## interstitial Ru in amorphous WO$_3$, in the +3 charge state, mean over the most stable site of each cell
r²SCAN results
remark: a learned potential made the glass
QTAIM charge of Ru: 1.75 e
M$_{tot}$: 3 μB